compound & space group & functional & remark & formation enthalpy [eV atom⁻¹] \\
\hline
trigonal Hf3 Se9 Te1 Ti2 & P3m1 & LDA & doubtful: it includes the strain energy of another functional's geometry & -1.24 \\